First-principles data

BaAuZn2Ge [I4mm], neutral Zn vacancy, Zn-rich by r²SCAN → E_form 0.80 eV
orthorhombic YMoN2 [Pnma, orthorhombic], neutral v_{N}, N-rich chemical potentials by r²SCAN → E_form 2.23 eV
layered perovskite KLaTiO4, neutral v_{O}, O-rich chemical potentials by r²SCAN → E_form 5.92 eV
tetragonal CuMg2AlSe4 [I-42m, tetragonal], neutral v_{Se}, Se-rich chemical potentials by r²SCAN → E_form 3.92 eV